Calculated properties

With r2SCAN, we obtain for substitutional K on the Ta site in amorphous TaC (arithmetic mean over sites) (remark: not checked against measurements; a learned potential made the glass; some hops differ from the host atom's; sites were chosen for an easy hop of the host's atom) a vacancy binding energy, Eb, with a neighbouring Ta vacancy (positive if attractive) of 1.58 eV.

With rev-vdW-DF2, we obtain for subsurface interstitial P under the stepped Ir(211) surface (1.4 P atoms/nm², most stable site up to 2.15 Å deep) (remark: a host atom moved far off its site; metastable, as a structure with a displaced host atom lies lower) a frequency ν of the softest of the three localized P modes with the host held fixed of 261 1/cm, a middle of the three vibrational frequencies of P (host atoms fixed) of 377 1/cm and a frozen-host frequency of the hardest of the three vibrational modes of the phosphorus atom of 435 1/cm.

With HISS, we obtain for substitutional C on the O site (C_{O}) in monoclinic ZrO2 (O site, CN = 3 (Zr), d_avg = 2.09 Å, M = 1 μB (q = +3), 2 μB (q = +2)) (remark: it has rearranged away from the named sites; one charge is never the lowest (negative U); the spin is unsure; one vibration describes it poorly; from an extrapolated curve; such values missed their lab check) a Huang–Rhys factor on the q = +2 potential energy surface, starting from the q = +3 structure of 110.

With rev-vdW-DF2//r²SCAN+rVV10, we obtain for the ligand transfer F* + Al(C2H5)3 → C2H5* + AlF(C2H5)2, which hands C2H5 to a top Al atom (originally bonded to 2 O and 2 F) on amorphous Al2O3 with 7.2 F per nm² (1.11 nm² cell) (remark: not checked against measurements; one patch of a glass that a learned potential made; the surface is metastable, as it has a lower form) a pre-reaction adsorption energy, negative for a bound state of -1.63 eV, an overall reaction energy, separated reactants to separated products of -0.34 eV, a final-state energy before desorption, relative to the separated reactants of -1.16 eV and a product desorption energy of 0.83 eV.